At the HSE06 level, Cl7 Lu1 Tl1 Y1 (R3, No. 146) shows a cell volume per atom of 30 Å^3/atom. At the r2SCAN level, Al1 Ge1 Ti1 (Cmcm, No. 63) shows a magnetic moment of 0.0 Bohr magnetons per atom. At the r2SCAN level, F6 Ge1 Pt1 (R-3, No. 148) shows a calculated minimum direct energy gap of 2.39 eV. At the r²SCAN+rVV10 level, Ca1 Cl4 Pb1 (I4$_1$/amd, No. 141) shows a cell volume per atom of 26 Å^3/atom. According to r2SCAN, F1 Mn1 O3 Sr2 (I4mm, No. 107) has a cell volume per atom of 14 Å^3/atom. At the HSE06 with spin-orbit coupling level, Bi2 La2 Pd1 Pt1 (I-42d, No. 122) shows an E$_g$,dir − E$_g$ (HSE06+SOC) of 0.00 eV and a SOC-induced band gap narrowing (HSE06) of 0.26 eV. At the HSE06 level, Bi1 Cl12 Cs4 Sb1 (R-3m, No. 166) shows a calculated minimum direct energy gap of 1.14 eV. According to r²SCAN+rVV10, Cl3 K1 Sr1 (Cmcm, No. 63) has a formation energy of -2.6 eV per atom. According to r²SCAN+U, F4 Ni1 (Cmce, No. 64) (remark: the magnetic order is undecided) has a maximum local magnetic moment of 0.70 μ_B, a saturation magnetization of 0.00 T, a Fermi-level spin polarization magnitude of 0.0 % and a ferromagnetic stabilization energy relative to the lowest competing magnetic order of -1 meV per magnetic atom. At the r2SCAN level, SrNb4O6 (P4/mmm) shows a mass per unit volume of 6.52 g cm⁻³, an E$_{hull}$ (compound itself excluded from the hull) of 12 meV atom⁻¹, a cohesive energy (E$_{coh}$) of 6.69 eV per atom and a Fermi-level density of states of 0.22 per eV per atom. According to r²SCAN+rVV10, Be1 I1 Mn1 (P-3m1, No. 164) has a formation energy of -0.1 eV per atom. At the r2SCAN level, Mo2BP (P63/mmc) shows a compression modulus of 242 GPa. According to r²SCAN+U, Ni2 O12 Re1 Sr6 (P1, No. 1) (remark: the magnetic order is undecided) has a maximum local magnetic moment of 1.63 μ_B, a saturation magnetization of 0.04 T and a ferromagnetic stabilization energy relative to the lowest competing magnetic order of -2.7 meV per magnetic atom. At the PBEsol level, Ag2 Br4 Hg1 (Cmmm, No. 65) shows a mean sound velocity (Debye average) of 1.35 km/s, a highest acoustic velocity v$_{max}$ over all propagation directions of 2.73 km/s, a min. single-crystal sound speed (all directions) of 1.08 km/s, a characteristic acoustic impedance of the polycrystalline material of 17.5 MRayl and a κ$_{min}$ (Cahill, 300 K) of 0.31 W/(m K). According to r2SCAN, Au1 Ba2 Ca3 Sb3 (P6$_3$cm, No. 185) has a mass per unit volume of 5.21 g cm⁻³, an E$_{hull}$ (compound itself excluded from the hull) of 57 meV atom⁻¹ and a cohesive energy (E$_{coh}$) of 3.54 eV per atom. According to PBE, Ge1 Mg1 Zn1 (P4/nmm, No. 129) has a rigidity modulus of 12 GPa and an elastic modulus (E) of 34 GPa. According to vdW-DF-cx, β-SnSe (Cmcm, No. 63) has a mass per unit volume of 6.35 g cm⁻³ and an E$_{hull}$ (compound itself excluded from the hull) of 7 meV atom⁻¹. In the lab, SnSe (orthorhombic distorted rock salt, Pnma) shows a density of 6.18 g/cm³ (300 K). According to r²SCAN+rVV10, Cs1 S3 Ta1 (P2$_1$2$_1$2$_1$, No. 19) has a formation energy of -1.4 eV per atom. At the r2SCAN level, Cu1 Rb1 Se1 (Cmcm, No. 63) shows a magnetic moment of 0.0 Bohr magnetons per atom. According to r2SCAN, Nd1 S2 Tl1(0001) (R-3m, No. 166) (another cut of the same face) (remark: may be polar) has a surface energy of 0.8 J m⁻². According to derived from the RPA on formation and cohesion (on PBEsol's orbitals), N1 Sr2 Tl1 (P6$_3$/mmc, No. 194) has a RPA-calculated energy of formation per atom of nitrogen of -1.95 eV. At the PBEsol with Hubbard-I f levels level, Eu1 I3 La2 O3 (Pmmn, No. 59) shows a calculated electronic gap E$_g$ in the Hubbard-I treatment, where it is closed or a 4f state defines it of 2.1 eV. According to r²SCAN+rVV10, ordered TiSe$_{0.5}$S$_{1.5}$ (P-3m1, No. 164) has a cell volume per atom of 20 Å^3/atom. According to PBE+U, F6 Ni1 Re1 (R-3, No. 148) has a mass per unit volume of 5.40 g cm⁻³.